Q: What does r2SCAN+rVV10 give for an O atom (bonded to N and Si of the surface) of adsorbed atomic O on amorphous Si₂N₂O surface with NH₂, OH and NH densities of 1.7, 3.4 and 3.4 nm⁻², respectively (surface concentration Γ = 0.85 nm⁻²) (remark: one small patch, and a learned potential made the glass; the surface is metastable, as it has a lower form; a bond of the surface opens)?
A: The O–N bond length to the surface is 1.49 angstrom, the O–Si bond length to the surface is 1.67 angstrom and the vertical offset Δz from the highest non-H atom of the pre-adsorption surface is -1.5 angstrom.